Calculated properties

ordered Hf0.8Zr0.2S1.6Te0.4, neutral Vac_S defect (site 2 of 4) in a sheet, 30-atom simulation cell; r2SCAN; ionization energy: 4.9 eV
AsFO [P21, no. 4]; LDA; calculated widest gap near the Fermi level: 3.529 eV; calculated gap between filled and empty levels: 3.529 eV
AsRhSr [P63/mmc, no. 194]; PBEsol; density of states within about 0.4 eV of the Fermi level: 0.763 states/eV per atom
Mg2NiSi [P63/mmc]; PET-OMat-S (machine-learned potential); volume: 16 Å³/atom